Simulation summary

Within r2SCAN, hexagonal KAuTe (space group P-6m2) is found to have a ρ_calc of 6.35 g/cm3, a decomposition energy (negative if stable) of 8 meV atom⁻¹, a cohesion energy of 2.94 eV/atom and a DOS at EF of 0.029 per eV per atom. tetragonal LiBaTe2 (space group P4/nmm) was studied in PBE, where its E_f equals -1.27 eV/atom. La4P3 (space group R-3m) was studied in r²SCAN+rVV10, where its net magnetization equals 0.00 μ_B/atom. Within r2SCAN, rhombohedral Mn3MoO6 (space group R3) is found to have an average volume per atom of 11.1 Å^3/atom. MnCrVS3 (space group Cc) was studied in r2SCAN, where its average volume per atom equals 16.3 Å^3/atom. hexagonal Pr3MgAu5 (space group P6_3/mcm) was studied in r2SCAN, where its average volume per atom equals 23.9 Å^3/atom. WMo3O8 (space group P1) was studied in r2SCAN, where its average volume per atom equals 10.9 Å^3/atom. Within r²SCAN+rVV10, Ca2Y2Sn2O (space group I4/mmm) is found to have an average volume per atom of 24.5 Å^3/atom. orthorhombic CsPH2 (space group Cmcm) was studied in r2SCAN, where its average volume per atom equals 22.5 Å^3/atom. Li2BrCl (space group I-42d) was studied in r²SCAN+rVV10, where its E_f equals -1.91 eV/atom. double perovskite barium lutetium tantalate (compare: mixture) was studied in PBE, where its equilibrium volume V0 (GGA-PBE) equals 15.06 Å^3/atom and its formation energy ΔEf at the Perdew–Burke–Ernzerhof level equals -3.171 eV/atom. Within r2SCAN, hexagonal GdHg3Tl2 (space group P6_322) is found to have a maximum atomic magnetic moment μ_max of 7.28 μB, a magnetic polarization J of 0.00 T, a Fermi-level spin polarization magnitude of 0.0 % and an energy change from FM to the most stable non-FM ordering of -6 meV per magnetic atom. Within r²SCANh, monoclinic Li5ReO6 (space group C2/m) is found to have a net magnetization of 0.00 μ_B/atom. Within r²SCAN+U+rVV10, orthorhombic CsFeO2 (space group Pna2_1) is found to have an E_f of -1.79 eV/atom. Within r2SCAN, MnRh2 (space group Pnma) is found to have a maximum atomic magnetic moment μ_max of 3.68 μB, a magnetic polarization J of 0.00 T, a Fermi-level spin polarization magnitude of 0.0 % and an energy change from FM to the most stable non-FM ordering of -153.1 meV per magnetic atom. orthorhombic silicon mononitride (SiN) (space group Cmc2_1) was studied in derived from the RPA on formation and cohesion (on PBEsol's orbitals), where its formation energy per nitrogen atom in the random phase approximation equals -1.73 eV.